Computed values

| Compound | Symmetry | Case | Theory | Phonon-limited resistivity at 77 K by Ziman's formula in r2SCAN, with any correction for spin-orbit coupling [μΩ cm] |
|---|---|---|---|---|
| tetragonal As4GaLaTh4 | I4/m, #87 | spin-orbit: if heavy | the Boltzmann equation for a metal (r²SCAN, scaled by Ziman's formula, with PBEsol's spin-orbit correction) | 6.19 |